Simulation summary

Calculations on Mo2WZrS6Te2 [Cm] with r²SCAN yield a density of states within about 0.4 eV of the Fermi level of 0.409 states/eV per atom.
Calculations on Hg substituting for Ga in Mg3Ga [Pmmn] (1 in 8) with r²SCAN yield a density of states within about 0.4 eV of the Fermi level of 0.347 states/eV per atom.
Calculations on tetragonal Nb<sub>3</sub>O<sub>10</sub>Sr<sub>4</sub> [#139] with r²SCAN yield a density of states within about 0.4 eV of the Fermi level of 0.254 states/eV per atom.
Calculations on rhombohedral C<sub>5</sub>N<sub>3</sub>Zr<sub>8</sub> [#166] with r²SCAN+SOC yield a density of states within about 0.4 eV of the Fermi level of 0.226 states/eV per atom.
Calculations on a neutral Mg-on-Ag antisite in SrMgAgZn [R3m] (32-atom cell) with GGA-PBEsol yield a density of states within about 0.4 eV of the Fermi level of 0.567 states/eV per atom.
With LDA (VWN), we obtain for rock-salt InP [Fm-3m] (remark: doubtful) a density of states within about 0.4 eV of the Fermi level of 0.427 states/eV per atom.
Calculations on Cs incorporated on the Ba sublattice (9-fold site) in trigonal Ba<sub>3</sub>O<sub>9</sub>Pt<sub>2</sub>Sr [#164] (1 in 6) with BEEF-vdW yield a density of states within about 0.4 eV of the Fermi level of 0.701 states/eV per atom.
With SCAN+rVV10, we obtain for tetragonal AsPd<sub>5</sub>Pt [#123] a density of states within about 0.4 eV of the Fermi level of 0.782 states/eV per atom.
With OFR2, we obtain for Al substituting for Si in LaMo2Si2C [P4/mmm] (1 in 8) a density of states within about 0.4 eV of the Fermi level of 0.513 states/eV per atom.
Calculations on rhombohedral Hf<sub>5</sub>N<sub>4</sub> [#166] with GGA-PBEsol yield a density of states within about 0.4 eV of the Fermi level of 0.430 states/eV per atom.
With GGA-PBEsol, we obtain for S incorporated on the O sublattice (next to 2 Ta) in tetragonal barium iron tantalate [#123] (1 in 24) (remark: not the ground state) a density of states within about 0.4 eV of the Fermi level of 0.202 states/eV per atom, a spin polarisation near the Fermi level of -49.34 % and a largest spin moment on one atom of 3.435 μB.
With DFT-LDA, we obtain for a neutral Pt vacancy (next to 6 Te) in PtSeTe [P-3m1] (36-atom cell) a density of states within about 0.4 eV of the Fermi level of 0.412 states/eV per atom.
Calculations on orthorhombic Nb<sub>2</sub>Ta<sub>2</sub>W<sub>5</sub> [#71] with HSE yield a density of states within about 0.4 eV of the Fermi level of 0.567 states/eV per atom and an energy of mixing from Nb4W5 and Ta4W5 in the I4/mmm structure of -0.311 meV/atom.
With r²SCAN+SOC, we obtain for monoclinic Ag<sub>2</sub>SbSn [#11] a density of states within about 0.4 eV of the Fermi level of 0.351 states/eV per atom.
With r²SCAN+rVV10, we obtain for Fe incorporated on the Sn sublattice in trigonal IrSn [#164] (1 in 18) a density of states within about 0.4 eV of the Fermi level of 0.428 states/eV per atom, a spin polarisation near the Fermi level of -3.90 % and a largest spin moment on one atom of 3.500 μB.
Calculations on hexagonal BCHf [#187] with GGA-PBEsol yield a density of states within about 0.4 eV of the Fermi level of 0.316 states/eV per atom.